{"formula": "rocksalt indium(III) nitride", "sg": "Fm-3m, #225", "case": "(0 0 1) surface, film 18.6 angstroms in thickness", "xc": "WC", "density of states within about 0.2 eV of the Fermi level [states/eV per atom]": 0.164}
{"formula": "CrSi6Ti2", "sg": "C222, #21", "case": "(0 0 1) surface, film 19.3 angstroms in thickness", "xc": "DFT-PBE", "remark": "doubtful", "density of states within about 0.2 eV of the Fermi level [states/eV per atom]": 0.582}
{"formula": "CsFLaN", "sg": "R3m, #160", "xc": "DFT-PBE", "remark": "without LO-TO splitting", "highest zone-center phonon [cm⁻¹]": 400}
{"formula": "karrooite (MgTi2O5)", "sg": "Cmcm", "case": "(001) surface, 15.2 Å film", "xc": "SevenNet-0 (machine-learned potential)", "surface energy [J/m²]": 1.03}
{"formula": "Al2AsInP2", "sg": "Imm2, #44", "xc": "PET-OMat-S (machine-learned potential)", "bulk modulus [GPa]": 69}
{"formula": "IrK4O4", "sg": "I4/m, #87", "xc": "r²SCAN+D3(BJ)-ATM", "magnetic moment [μB per atom]": 0.33}
{"formula": "HfZrGeSi3N8", "sg": "Pm", "xc": "PET-MAD-S 1.6 (machine-learned potential)", "volume [Å³ per atom]": 12.4}
{"formula": "CuAu-ordered Al0.5Ga0.5As", "sg": "P-4m2, #115", "case": "neutral vacancy on the Al sublattice (V_{Al}), cell size N_atoms = 32", "xc": "DFT-PBE", "mean outward shift of the defect site's first shell of neighbours [Å]": -0.157, "largest shift of a host atom [Å]": 0.157}